Formula & Symmetry & System & Functional & Specific surface energy [J/m2] \\
\hline
CoNb & No. 62 & (010) surface plane, 5.9 Å film & MACE-MPA-0 (machine-learned potential) & 2.25 \\